Computed values

Formula & Case & Method & Remark & Result \\
\hline
InGaZnO4 (amorphous, low density, 4.75 g/cm³) & O atom (neighbours Zn at 1.87 Å (which has 4 O), In at 2.04 Å (5 O), In at 2.10 Å (4 O); 2.84 Å from the defect) at interstitial H (charge -1; as H on metal; nearest metals In at 1.7 Å, Ga at 2.8 Å, Ga at 3.5 Å and Zn at 3.7 Å) & LAK ΔSCF on r²SCAN geometries & not checked against measurements; a learned potential made the glass; usually not the lowest form at this charge; without the cell's charged background, about 0.2 eV higher per unit of positive charge & oxygen 1s core-level binding energy minus its mean value in the film without defects -1.01 eV \\
HfCp(NMe2)3 adsorbed on amorphous SiO2 with 4.1 OH per nm² & coverage 0.69 per nm², intact & HSE06-D3//r²SCAN+rVV10 & the same calculation in r2SCAN+rVV10 missed its lab check; one small patch, and a learned potential made the glass; the surface is metastable, as it has a lower form; at best metastable, as a reacted form is lower in r2SCAN+rVV10 & adsorption energy, defined as E(adsorbate/surface) − E(surface) − E(free adsorbate) -1.33 eV \\